Ge2Si7C (space group Imm2, #44), +1.5% shear strain between [010] and [100] by HSE06 -> computed band-gap energy 0.48 eV